Within r2SCAN+rVV10, C22H36CoN6O12 (P-1) is found to have a V_zz at the Co nucleus of -15.3 ×10²¹ V/m², a η_Q(Co) of 0.30, an abs(C_Q) for Co of 155 MHz and a highest-frequency Co NQR line of 32.9 MHz. Within r2SCAN, YAm4O9 (Imm2) is found to have a formation energy of -3.23 eV/atom. MnVF5·2H2O (Imma) was studied in r2SCAN+U, where its Pugh's ratio B/G equals 2.04, its longitudinal sound velocity v_L equals 5.73 km/s, its transverse sound velocity equals 3.12 km/s, its average elastic wave velocity v_m equals 3.48 km/s, its θ_Debye equals 472 K and its minimum lattice thermal conductivity equals 1.4 W/(m K). BaPuTiO6 (P-31c) was studied in r2SCAN+U, where its absolute value of the spin moment μ_S at the Pu site (SOC included) equals 1.95 μ_B and its total spin mag. moment incl. SO coupling equals 1.91 μB per formula unit. CaP2N4 (Cc) was studied in r2SCAN, where its elastic modulus c44 equals 105 GPa, its elastic modulus c55 equals 125 GPa, its elastic modulus c66 equals 61.9 GPa, its elastic modulus c15 equals 2.5 GPa, its elastic modulus c25 equals 36.9 GPa and its elastic modulus c35 equals -3.5 GPa. Within r2SCAN+U+rVV10, GaTiI4 (C2/m) is found to have a centre of gravity of the occupied I 5p states with respect to the top of the valence band of -3.28 eV. HfCoSi2 (Immm) was studied in r2SCAN, where its unscreened free-electron (Drude) plasma energy equals 2.53 eV, its minimum Drude plasma frequency over polarization directions equals 1.98 eV, its lowest volume plasmon energy E_p equals 20.27 eV, its fraction of incident sunlight absorbed by an opaque specimen equals 48 %, its T_vis of a 10 nm film equals 23 % and its width of the photon-energy range with hyperbolic dispersion equals 0.00 eV. Within r2SCAN+rVV10, C10H15NO3 (P21) is found to have a formation energy of -0.30 eV/atom. ZnIn3 (P4/mmm) was studied in r2SCAN, where its ε_2 at 3 eV excluding the intraband (Drude) term equals 3.4 and its ε_2 at 5 eV excluding the intraband (Drude) term equals 0.71. Within r2SCAN+U, α-lithium vanadyl phosphate is found to have a shear modulus μ of 52.3 GPa, an E of 132 GPa, a Poisson's ratio of 0.26, a ρ_calc of 3.31 g/cm³, a bulk modulus −V(∂P/∂V) of 87.3 GPa and a universal anisotropy index A^U of 0.96. LaRhCuGaSn (P4/nmm) was studied in r2SCAN, where its bulk resistivity times mean free path along the axis where the product is largest equals 41.5 ×10⁻¹⁶ Ω m². Ca2La4Sb3N2 (I4/mmm) was studied in r2SCAN+rVV10, where its shear modulus μ equals 31.9 GPa, its E equals 81.6 GPa, its Poisson's ratio equals 0.28, its ρ_calc equals 5.48 g/cm³, its bulk modulus −V(∂P/∂V) equals 61.6 GPa and its universal anisotropy index A^U equals 0.17.